Simulation summary

[r2SCAN+rVV10] Se1 Sn3 Te2 (P-3m1, No. 164), (10-10) face: specific surface energy = 0.39 J/m^2
[r2SCAN meta-GGA] Ge5 Pd3 Pr2 (Ibam, No. 72), (021) face: specific surface energy = 1.05 J/m^2
[r2SCAN+rVV10] In2 Pb1 Te1 (I-42d, No. 122), (105) face: specific surface energy = 0.46 J/m^2
[r2SCAN meta-GGA] Ge1 Hg2 P4 Si1 (I-4, No. 82), (110) face: specific surface energy = 0.83 J/m^2
[r2SCAN meta-GGA] ErFe2Co2B (Cmm2), (110) surface: specific surface energy = 2.24 J/m^2
[r2SCAN meta-GGA] Mn2Au5 (C2/m), (112) surface: specific surface energy = 1.07 J/m^2
[r2SCAN meta-GGA] CrB-type MnB, (111) face: specific surface energy = 2.39 J/m^2
[r2SCAN meta-GGA] Y3Ga3Si (Imm2), (001) surface: specific surface energy = 0.90 J/m^2
[r2SCAN meta-GGA] Ge3 N4 (P31c, No. 159), (21-30) face (remark: may be polar): specific surface energy = 2.17 J/m^2
[r2SCAN meta-GGA] Ni2 Pd1 Sc6 (Immm, No. 71), (011) face, no spin: specific surface energy = 1.32 J/m^2
[r2SCAN meta-GGA] Ta3C2O (C2/m), (10-1) surface: specific surface energy = 1.76 J/m^2
[r2SCAN meta-GGA] NdCuTe2 (P21/c), (001) surface: specific surface energy = 0.42 J/m^2